Computed values

TaB2 (P6/mmm, No. 191), rhenium substitutional on tantalum; DFT (r2SCAN) (remark: not checked against measurements; the ideal crystal is unstable in this method); solution energy (against bulk Re and bulk Ta) 2.68 eV